DFT results

## Si(100)-(2×1), with one H on each dimer atom, ordered monolayer of the alkene C9H10 (Si-H* + R-CH=CH2 → Si-CH2CH2R*, R = benzyl), 3.38 molecules per nm², 2 per cell
r2SCAN+rVV10 on rev-vdW-DF2 geometries results
remark: this kind of calculation missed its lab check; such changes were mostly too negative
work function shift ΔΦ on coating (vacuum-level step, excluding band bending): -0.55 eV